| compound | symmetry | case | method | result |
|---|---|---|---|---|
| RuNiGeSi | Pmn21 | -3% uniaxial strain along [100], other dimensions held | r2SCAN meta-GGA | strain energy Es 10.96 meV atom⁻¹; σ (uniaxial, tension positive) -8.815 GPa |
| MgCdIn4O8 | F-43m | -3% uniaxial strain along [110], other dimensions held | SevenNet-0 (machine-learned potential) | strain energy Es 7.552 meV atom⁻¹; σ (uniaxial, tension positive) -5.914 GPa |
| Zn7S4Se3 | R3m | +1.2% biaxial strain in the (0001) plane | optB88-vdW | strain energy Es 2.713 meV atom⁻¹; avg. in-plane stress (+ = tension) 1.508 GPa |
| tetragonal perovskite PbTiO3 | - | uniaxial strain ε = +0.8% along [001] | GGA-PBE | strain energy Es -0.017 meV atom⁻¹; σ (uniaxial, tension positive) 0.228 GPa |